Q: What does BEEF-vdW give for a Hg-on-Zn substitution (site 1 of 2) in HfAu₅Zn₄ in P4/mmm (site fraction 1/16) (remark: doubtful: it includes the strain energy of another functional's geometry)?
A: The substitution energy is 0.91 eV.

Q: What does r2SCAN meta-GGA give for NbWSiC₃ in Cm?
A: The density of states within about 0.4 eV of the Fermi level is 0.382 states/eV per atom.

Q: What does r2SCAN meta-GGA give for an In-on-Sn substitution (site 2 of 3) in Pd₅Sn₇ in I4mm (site fraction 1/21)?
A: The lattice constant a is 8.718 Å, the lattice constant c is 6.638 Å, the mean distance from the doped site to its 10 nearest neighbours is 3.031 Å and the change in volume per atom is -0.355 %.

Task: estimate the DFT-LDA result for BaMg₂Ge₂ in I4/mmm.
Answer: theoretical band gap 0.00 eV

Task: estimate the DFT (PBEsol) result for RbK₂SbBr₆ in R3.
Answer: lattice constant a 8.068 Å and lattice constant c 20.76 Å

Task: estimate the r2SCAN+SOC result for a Ge-on-Ga substitution (10-fold site) in BaZn₂Ga₆ in P4/mmm (site fraction 1/24).
Answer: density of states within about 0.4 eV of the Fermi level 0.320 states/eV per atom

Task: estimate the rev-vdW-DF2 result for the (110) surface of Sc3Au2Cu in P4/mmm (11.7 Å film).
Answer: work function 3.89 eV

Q: What does rVV10 give for a 2D sheet of HfSSe in C2/m (thickness 1 layer)?
A: The electron affinity is 5.23 eV.